* Pt2PBr (R3m), sheet, 3 layers: DFT (PBE) (remark: doubtful) electron affinity 5.2 eV
* PbSn4Se5 (I4/mmm), (100) surface, 8.5 Å film: r2SCAN+rVV10 electron affinity 3.7 eV
* SnGeSb2Te5 (Cm), (010) face, 6.2 Å film: HSEsol electron affinity 3.9 eV
* In2SeS (R3m), sheet, 1 layer: RPBE+D3 (remark: doubtful) electron affinity 4.2 eV
* rutile germanium dioxide (P4_2/mnm), (100) face, 6.6 Å film: HSE06 hybrid DFT electron affinity 5.8 eV
* Ge3H, sheet, with Br for the outermost H: PBE+D2 electron affinity 5.1 eV
* InGa5Te6 (Cm), 2D slab, 2 layers: PBE+D3(BJ) electron affinity 4.0 eV
* FeB-type TiSi (Pnma), (100) surface, 6.5 Å film: r2SCAN meta-GGA electron affinity 2.9 eV
* Mg6SiSnGe (Imm2), (100) surface, 4.6 Å film: DFT (PBE) electron affinity 3.3 eV
* Ba2ScTaS6 (R-3), (11-20) face, 3.5 Å film: WC electron affinity 5.2 eV
* ordered In0.25Ga0.25Al0.5P (P3m1), (11-20) face, 5.9 Å film: DFT (PBEsol) electron affinity 4.6 eV
* TiSnS4 (Imma), (110) face, 10.0 Å film: DFT (PBEsol) electron affinity 5.4 eV
* CsI3 (cesium triiodide) (Pnma), (001) face, 10.1 Å film: r2SCAN+rVV10 electron affinity 4.0 eV
* CaCl2 (calcium chloride) (Fm-3m), (110) face, 4.7 Å film: DFT (PBEsol) electron affinity 1.9 eV
* ScCu3In2O6 (C2/m), (010) surface, 14.8 Å film: DFT (PBEsol) electron affinity 3.7 eV
* HfSSe (P3m1), 2D slab, 1 layer: PBE0@PBE (remark: doubtful: the k-mesh, or the interpolation on it, may be too coarse) electron affinity 4.3 eV
* GeP (C2/m), sheet, 2 layers: r2SCAN+rVV10 electron affinity 4.2 eV
* ordered Bi2S1.5Te1.5 (C2/m), 2D slab, 2 layers: r2SCAN+D4 electron affinity 4.7 eV
* hexagonal gallium telluride, 2D slab, 1 layer: PBE+D3 electron affinity 3.8 eV
* ordered In0.5Al0.5N (Pna2_1), (010) face, 6.6 Å film: PBE+D3 electron affinity 4.2 eV
* ordered PbS0.5Se0.5 (R-3m), (10-10) face, 6.1 Å film: DFT-LDA electron affinity 4.5 eV
* ScAlP2 (P3m1), (11-20) surface, 6.0 Å film: DFT (PBEsol) electron affinity 3.8 eV
* ordered Mo0.5W0.5S2 (C2/m), 2D slab, 1 layer: PBE+D3(BJ) electron affinity 4.0 eV
* chalcopyrite cadmium germanium arsenide, (110) face, 8.6 Å film: HSE06 hybrid DFT electron affinity 4.1 eV
* SnGe2SeTe2 (P3m1), (11-20) face, 6.4 Å film: DFT-LDA (remark: doubtful: the cell's symmetry or starting geometry may have kept it from a lower structure) electron affinity 4.4 eV
* MgGeN2 (magnesium germanium nitride) (P3m1), (11-20) face, 9.6 Å film: HSE06+D3(BJ) electron affinity 3.6 eV
* ordered InTe0.5Se0.5 (R3m), 2D slab, 2 layers: rev-vdW-DF2 electron affinity 4.9 eV
* CuInO2 (P3m1), (11-20) surface, 5.2 Å film: DFT (PBE) electron affinity 4.6 eV
* Y2ScInN4 (P4mm), (110) surface, 7.1 Å film: SCAN electron affinity 2.3 eV
* ordered SnS1.5Se0.5 (Cm), 2D slab, 1 layer: DFT-LDA (remark: doubtful) electron affinity 5.6 eV
* ZrSnS4 (P2/m), sheet, 3 layers: HSE06 hybrid DFT electron affinity 6.2 eV
* Al3PAs2 (P3m1), (11-20) surface, 7.9 Å film: HSE03 electron affinity 4.2 eV